DFT results

Task: estimate the transition-state theory with Eckart tunneling on ωB97M-V//ωB97X-D3(BJ) result for the gas-phase reaction Si(CH3)2(N(CH3)2)2 + SiH3OH → Si(CH3)2(OSiH3)(N(CH3)2) + HN(CH3)2 (second reactant: a molecular model of a lone silanol, in its smallest model; surface modeled: silica) (remark: not checked against measurements; part of the path wasn't followed, so the barrier may be higher).
Answer: base-10 logarithm of the high-pressure-limit probability of reaction per collision at 100 °C -12.7, base-10 logarithm of the high-pressure-limit probability of reaction per collision at 200 °C -11.4, base-10 logarithm of the high-pressure-limit probability of reaction per collision at 300 °C -10.6 and base-10 logarithm of the high-pressure-limit probability of reaction per collision at 400 °C -10.0

Task: estimate the transition-state theory with Eckart tunneling on ωB97M-V//ωB97X-D3(BJ) result for the oxidative addition reaction Ru(CO)₃ + NH₃ → RuH(NH₂)(CO)₃ in the gas phase (remark: this method missed its lab check on rates; overstated, as the saddle lies below the reactants; may be far slower at low pressure).
Answer: base-10 logarithm of the high-pressure-limit probability of reaction per collision at 100 °C -1.5, base-10 logarithm of the high-pressure-limit probability of reaction per collision at 200 °C -2.2, base-10 logarithm of the high-pressure-limit probability of reaction per collision at 300 °C -2.7 and base-10 logarithm of the high-pressure-limit probability of reaction per collision at 400 °C -2.9

Q: What does transition-state theory with Eckart tunneling on ωB97M-V//ωB97X-D3(BJ) give for the homogeneous gas-phase protolytic reaction between SnCl₄ and CH₃OH producing Sn(CH₃O)Cl₃ and HCl (remark: this method missed its lab check on rates)?
A: The base-10 logarithm of the high-pressure-limit probability of reaction per collision at 100 °C is -11.3, the base-10 logarithm of the high-pressure-limit probability of reaction per collision at 200 °C is -9.9, the base-10 logarithm of the high-pressure-limit probability of reaction per collision at 300 °C is -8.9 and the base-10 logarithm of the high-pressure-limit probability of reaction per collision at 400 °C is -8.2.

Task: estimate the transition-state theory with Eckart tunneling on ωB97M-V//ωB97X-D3(BJ) result for the homogeneous gas-phase protolytic reaction between Rh(CH₂CHCH₂)₃ and HI producing Rh(CH₂CHCH₂)₂I and CH₃CHCH₂ (remark: this method missed its lab check on rates).
Answer: base-10 logarithm of the high-pressure-limit probability of reaction per collision at 100 °C -8.7, base-10 logarithm of the high-pressure-limit probability of reaction per collision at 200 °C -7.9, base-10 logarithm of the high-pressure-limit probability of reaction per collision at 300 °C -7.3 and base-10 logarithm of the high-pressure-limit probability of reaction per collision at 400 °C -6.9